According to PBE+D3(BJ), WNbS2Se2 (P-6m2) has a crystallographic density D_x of 7.189 g/cm^3, an average nearest-neighbor distance of 2.501 angstrom, a lattice parameter a of 3.275 angstrom, a lattice parameter c of 12.41 angstrom and a mean distance d_avg of the 6 nearest atoms from the Nb site of 2.568 angstrom. According to PBE, zinc-blende aluminum monophosphide (-2% biaxial strain in the (110) plane) has a crystallographic density D_x of 2.370 g/cm^3, an average nearest-neighbor distance of 2.353 angstrom, a minimum distance from Al to its nearest neighbors of 2.353 angstrom, a longest Al–neighbour distance in the first coordination sphere of 2.373 angstrom and a perpendicular strain ε_⊥ along the (110) normal of 1.327 %. Experimentally, unstrained AlP (F-43m) has a density of 2.42 g/cm³. At the PBE level, Pd2Fe3 intermetallic (I4/mmm, no. 139) shows a crystallographic density D_x of 9.431 g/cm^3, an average nearest-neighbor distance of 2.527 angstrom, a lattice parameter a of 2.878 angstrom, a lattice parameter c of 16.17 angstrom and a mean distance d_avg of the 12 nearest atoms from the Fe site of 2.636 angstrom. According to PBE, TiW (R-3m) has a crystallographic density D_x of 11.57 g/cm^3, an average nearest-neighbor distance of 2.854 angstrom, a lattice parameter a of 2.854 angstrom, a lattice parameter c of 14.14 angstrom and a d_min(W–any atom) of 2.854 angstrom. According to PBEsol, Pt2CoCu9 intermetallic (P4/mmm, no. 123) has a crystallographic density D_x of 11.75 g/cm^3, an average nearest-neighbor distance of 2.542 angstrom, a lattice parameter a of 3.656 angstrom, a lattice parameter c of 10.79 angstrom and a mean distance d_avg of the 12 nearest atoms from the Co site of 2.527 angstrom. At the PBEsol level, Sr2RuNbO6 (strontium ruthenium niobium oxide) (P4/mmm, no. 123) shows a crystallographic density D_x of 6.180 g/cm^3, an average nearest-neighbor distance of 2.113 angstrom, a lattice parameter a of 3.983 angstrom, a lattice parameter c of 7.879 angstrom and a mean distance d_avg of the 5 nearest atoms from the Ru site of 1.993 angstrom. At the PBEsol level, ordered HgSe0.5Te0.5 (R3m, no. 160) shows a crystallographic density D_x of 7.942 g/cm^3, an average nearest-neighbor distance of 2.716 angstrom, a lattice parameter a of 4.480 angstrom, a lattice parameter c of 87.72 angstrom and a mean distance d_avg of the 4 nearest atoms from the Hg site of 2.745 angstrom. According to r²SCAN, Sc2AlBN4 (Pm, no. 6) has a crystallographic density D_x of 3.801 g/cm^3, an average nearest-neighbor distance of 1.801 angstrom, a lattice parameter a of 3.456 angstrom, a lattice parameter b of 3.151 angstrom, a lattice parameter c of 7.369 angstrom and a β angle of the conventional unit cell of 90.22 deg. According to r²SCAN, SnPbSi2O8 (Imm2, no. 44) has a crystallographic density D_x of 6.767 g/cm^3, an average nearest-neighbor distance of 1.811 angstrom, a lattice parameter a of 6.410 angstrom, a lattice parameter b of 6.513 angstrom, a lattice parameter c of 5.996 angstrom and a mean distance d_avg of the 6 nearest atoms from the Pb site of 2.111 angstrom. At the PBE level, CuAu2TeS3I (Cm, no. 8) shows a crystallographic density D_x of 5.819 g/cm^3, an average nearest-neighbor distance of 2.381 angstrom, a lattice parameter a of 10.22 angstrom, a lattice parameter b of 7.468 angstrom, a lattice parameter c of 6.259 angstrom and a β angle of the conventional unit cell of 105.1 deg. At the PBEsol level, Al2PbSnO6 (aluminum lead tin oxide) (Pmm2, no. 25) shows a crystallographic density D_x of 4.463 g/cm^3, an average nearest-neighbor distance of 1.942 angstrom, a lattice parameter a of 2.958 angstrom, a lattice parameter b of 8.899 angstrom, a lattice parameter c of 6.726 angstrom and a mean distance d_avg of the 6 nearest atoms from the Al site of 2.051 angstrom. At the PBEsol level, nickel (spins alternating (001) planes) shows a crystallographic density D_x of 9.409 g/cm^3 and an average nearest-neighbor distance of 2.446 angstrom. Experiment gives Ni (Fm-3m) a density of 8.91 g/cm³ (300 K, bulk). At the PBE level, Y2In3BN6 (Cm, no. 8) shows a crystallographic density D_x of 5.714 g/cm^3, an average nearest-neighbor distance of 2.002 angstrom, a lattice parameter a of 12.31 angstrom, a lattice parameter b of 3.710 angstrom, a lattice parameter c of 7.911 angstrom and a β angle of the conventional unit cell of 96.78 deg. According to PBE+D3(BJ), W2Ta2Se7Te (P3m1, no. 156) has a crystallographic density D_x of 9.248 g/cm^3, an average nearest-neighbor distance of 2.582 angstrom, a lattice parameter a of 3.379 angstrom, a lattice parameter c of 25.60 angstrom and a mean distance d_avg of the 6 nearest atoms from the Ta site of 2.586 angstrom. According to PBEsol, Mg2Hg4S3Te3 (P3m1, no. 156) has a crystallographic density D_x of 6.364 g/cm^3, an average nearest-neighbor distance of 2.627 angstrom, a lattice parameter a of 4.340 angstrom, a lattice parameter c of 21.27 angstrom and a mean distance d_avg of the 4 nearest atoms from the Mg site of 2.583 angstrom. According to PBE, A15 trivanadium silicide (Pm-3n, no. 223) (+2% biaxial strain in the (001) plane) has a crystallographic density D_x of 5.659 g/cm^3, an average nearest-neighbor distance of 2.398 angstrom, a minimum distance from V to its nearest neighbors of 2.308 angstrom, a longest V–neighbour distance in the first coordination sphere of 2.932 angstrom and a perpendicular strain ε_⊥ along the (001) normal of -1.858 %. As measured, unstrained V3Si (A15, Pm-3n) has a density of 5.76 g/cm³ (calculated from X-ray cell). According to PBE, HgRuPBi (R3m) has a crystallographic density D_x of 10.09 g/cm^3, an average nearest-neighbor distance of 2.642 angstrom, a lattice parameter a of 3.615 angstrom, a lattice parameter c of 23.63 angstrom and a mean distance d_avg of the 13 nearest atoms from the Hg site of 3.368 angstrom. At the PBEsol level, Li2TaNbO6 (lithium tantalum niobium oxide) (C2, no. 5) shows a crystallographic density D_x of 5.351 g/cm^3 and an average nearest-neighbor distance of 1.979 angstrom. At the PBE level, CuTaO3 (copper tantalum oxide) (R-3c, no. 167) shows a crystallographic density D_x of 8.597 g/cm^3, an average nearest-neighbor distance of 2.014 angstrom, a lattice parameter a of 5.229 angstrom, a lattice parameter c of 14.32 angstrom and a mean distance d_avg of the 6 nearest atoms from the Cu site of 2.450 angstrom. According to PBEsol, TaNbGe2Si2 (Cm, no. 8) has a crystallographic density D_x of 8.662 g/cm^3, an average nearest-neighbor distance of 2.686 angstrom, a lattice parameter a of 8.946 angstrom, a lattice parameter b of 3.308 angstrom, a lattice parameter c of 6.627 angstrom and a β angle of the conventional unit cell of 111.7 deg. At the PBEsol level, rock-salt zirconium(III) nitride (+1.5% uniaxial strain along [001]) shows a crystallographic density D_x of 7.323 g/cm^3, an average nearest-neighbor distance of 2.272 angstrom, a minimum distance from N to its nearest neighbors of 2.272 angstrom, a longest N–neighbour distance in the first coordination sphere of 2.312 angstrom and an avg. transverse strain ε_T of -0.238 %. When unstrained ZrN (NaCl type, Fm-3m) is measured, the density is 7.349 g/cm³ (X-ray density). At the PBE level, beryllium monoxide (F-43m, no. 216) shows a crystallographic density D_x of 2.978 g/cm^3, an average nearest-neighbor distance of 1.655 angstrom, a lattice parameter a of 3.821 angstrom and a mean distance d_avg of the 4 nearest atoms from the O site of 1.655 angstrom. As measured, BeO (P63mc) has a density of 3.025 g/cm³ (given as specific gravity).